Computed values

We ran PET-OMat-S (machine-learned potential) on TiTa₂IrCo₈ [Cm] ((001) biaxial strain, ε = +2%) and found that its elastic strain energy is 13.38 meV/atom and its ⟨σ∥⟩ (tension positive) is 8.505 GPa.
We ran vdW-DF-cx on Ba₂SrTi₃O₉ [P4mm] and found that its mh* (harmonic average over directions) is 1.259 mₑ.
We ran LDA on Hf2GaAl [Cmmm] (-1% biaxial strain in the (010) plane) and found that its volume per atom is 17.3 Å³ per atom.
When CdSnSb₂ [I4̄2d] is calculated with PBEsol, the volume per atom is 33.9 Å³ per atom.